DFT results

When a neutral indium vacancy defect in ordered Sc0.75In0.25N [Fmmm, orthorhombic] (32-atom supercell) is calculated with SCAN, the computed width of the largest electronic gap close to EF is 1.191 eV and the computed electronic gap between occupied and empty levels is 0.000 eV.